We ran r2SCAN meta-GGA on Cu₃Ag (Cmmm) and found that its cell volume per atom is 13 Å3/atom.